At the PET-OMat-S (machine-learned potential) level, Ag2ZnVTe4 [I-4] shows an average volume per atom of 31 Å^3/atom. According to TPSS, WNb₅C₃N₃ [#156] has an average volume per atom of 11 Å^3/atom. According to DFT-r2SCAN, Sc₃N₂ [#164] ((0001)-plane biaxial strain: +0.5%) has an average volume per atom of 14 Å^3/atom. According to DFT-r2SCAN, InLiO₂ [#160] has an average volume per atom of 11 Å^3/atom.